{"formula": "cubic Cd₆SnO₈", "sg": "Fm3̄m, No. 225", "case": "neutral vacant O site (5-fold site), 30-atom cell", "xc": "MS0", "calculated gap between filled and empty levels [eV]": 0.000}